First-principles data

compound	space group	method	theoretical VBM–CBM gap [eV]
Ag3AuRu2(SO4)6	C2/m	HSE06	0.00